Computed values

Crystal & Symmetry & System & Theory & Result \\
\hline
ZnSiO$_3$ ilmenite & - & sodium on the zinc site, 1 out of 8 & DFT (PBEsol) & energy of substitution 1.50 eV \\
SrLa$_5$In$_6$ & Immm, No. 71 & (100) surface, 8.3-Å-thick slab & hybrid DFT (HSE06) & workfunction 3.38 eV \\